We ran r²SCAN on a (11-20)-oriented surface of trigonal Al₂GaP₃ (P3m1) (d_slab = 7.7 Å) (remark: doubtful: it includes the strain energy of another functional's geometry) and found that its surface energy per unit area is 1.0 J m-2.